First-principles data

interstitial C at the Σ = 51 asymmetric grain boundary (1 -4 0)/(-10 -2 7) (48.9°) in bcc-Mo, position 3 in the MLIP stability order of 123 sites (most stable = 1), coverage of 0.81 solute atoms per nm² by DFT (PBEsol) (remark: not checked against measurements) => segregation energy from its most stable site in bulk Mo (negative if bound) -2.31 eV